First-principles data

Formula & Space group & System & Theory & Remark & Result & measured \\
\hline
TaGe2 & Fddd & - & DFT (PBEsol) & without LO-TO splitting & top zone-centre optical mode 268 1/cm & - \\
M'-LuTaO₄ & - & - & r2SCAN meta-GGA & - & lowest ω_opt(Γ) (< 0 if imaginary) 93.31 1/cm; lattice thermal conductivity (κ_xx + κ_yy + κ_zz)/3 at room temperature 4.784 W/(m K); average κ_L at room temperature (isotopically pure) 4.787 W/(m K) & - \\
PbSi₅C₆ & #21 & - & r2SCAN meta-GGA & - & theoretical density 5.102 g/cm^3; average nearest-neighbor distance 1.922 angstrom; unit-cell parameter a 4.505 angstrom; unit-cell parameter b 13.47 angstrom; lattice parameter c 4.503 angstrom; mean distance between the lead site and the 4 closest atoms 2.178 angstrom & - \\
In2Al3P5 & I-4m2 & - & DFT-LDA & doubtful & conduction-band effective mass 0.33 m₀ & - \\
CsK₂Br₃ (cesium potassium bromide) & #71 & external pressure of 6 GPa & revM06 & - & calculated lowest direct bandgap 7.276 eV & - \\
Ru₅GeSi₄ & #123 & - & SevenNet-l3i5 (machine-learned potential) & - & C44 41.74 GPa; ν (Hill average) 0.407; aggregate compressional wave velocity V_P 6.104 km/s; aggregate shear-wave velocity V_S 2.414 km/s; θ_D^el 346.4 K & - \\
W₂TiMoSi₄ (tungsten titanium molybdenum silicide) & #6 & - & HSE06 hybrid DFT & - & calculated energy gap 0.00 eV & - \\
EuMg₂Au intermetallic & #63 & - & DFT (PBEsol) & - & bulk modulus B 48 GPa & - \\
SrMg₂H₆ (strontium magnesium hydride) & #123 & external pressure of 8 GPa & DFT (PBEsol) & - & average volume per atom 10.8 Å^3/atom & - \\
Li₂CuAsS₄ & #121 & - & PBEsol+D3+SOC & doubtful & hole eff. mass (directional harmonic avg.) 1.197 m₀ & - \\
SrZrP₂O₈ & #12 & in the unit cell of BaZrP₂O₈ & r2SCAN meta-GGA & - & calculated lowest direct bandgap 4.701 eV & - \\
Y₂S₃ (yttrium sulfide) & #12 & - & WC & - & calculated energy gap 1.57 eV & Y2S3 (monoclinic, P21/m): band gap = 2.58 eV \\
B₄P₂AsSb & #25 & - & DFT (PBEsol) & - & bulk modulus B 143 GPa & - \\
Tl₃H₂F & #71 & external pressure of 1.5 GPa & r2SCAN meta-GGA & doubtful: this method may have relaxed the cell to another structure than the given one; without LO-TO splitting & top zone-centre optical mode 501 1/cm & - \\
LaCuO (lanthanum copper oxide) & #129 & - & SevenNet-0 (machine-learned potential) & - & E_f -1.80 eV per atom & - \\
BaPt₂As (barium platinum arsenide) & #122 & - & HISS & without LO-TO splitting & top zone-centre optical mode 323 1/cm & - \\
In₂Al₃P₄As & #160 & in the unit cell of In₂Ga₃P₄As & HSE06 hybrid DFT & - & calculated energy gap 1.33 eV & - \\
SrPtGa₂Si (strontium platinum gallium silicide) & #107 & in the unit cell of SrPtAl₂Si & DFT (PBEsol) & - & electron-phonon resistivity at 300 K 17.9 μΩ cm & - \\
Cu3AsSe4 & P-43m & - & DFT (PBEsol) & - & average volume per atom 21.1 Å^3/atom & - \\
C2SiGe3 & Cm & - & HSE06 hybrid DFT & - & calculated energy gap 0.00 eV & - \\
SnSi3Ge6 & Cm & at 4 GPa & HSE06 hybrid DFT & - & average volume per atom 22.0 Å^3/atom & - \\
Pb₄GeSn₃ & #35 & ε = +3.6% along [001], all other strain components zero & PET-MAD-S 1.6 (machine-learned potential) & - & lowest ω_opt(Γ) (< 0 if imaginary) 25.53 1/cm & - \\
Mg₄Si₃GeN₈ & #1 & - & HSE06 hybrid DFT & - & calculated energy gap 5.16 eV & - \\
NiAlF6 & C2/m & on the lattice of PtAlF6 & rVV10 & without LO-TO splitting & top zone-centre optical mode 551 1/cm & - \\